Computed values

Sn5Hg2Se3Te4 [Imm2] by PET-OMAD-S (machine-learned potential) -> volume 28 Å³ per atom
Li3MoO3Br3 [R3] by WC (remark: doubtful: it includes the strain energy of another functional's geometry) -> formation energy -1.7 eV per atom
Ca2YTe3 [P-3m1, #164] by HSE06 -> formation energy -1.7 eV per atom
Cd5Zn2STe6 [Cm, #8] by r2SCAN -> electron effective mass 0.10 electron masses
Sr2Fe3O5 [Immm, #71] by PBEsol -> magnetic moment 1.1 μB per atom
copper iron tin sulphide (Cu2FeSnS4) [Fmm2, #42] by PBEsol -> largest spin moment on one atom 2.980 μB
Ru3Ge [Fm-3m, #225], with the lattice vectors of Co3Ge by r2SCAN+rVV10 -> computed band gap 0.0 eV
La2YScO6 [P-6m2, #187], uniaxial [0001] strain of -2% by PET-OMat-S (machine-learned potential) -> energy relative to the unstrained cell 7.269 meV/atom, uniaxial stress, positive in tension -5.910 GPa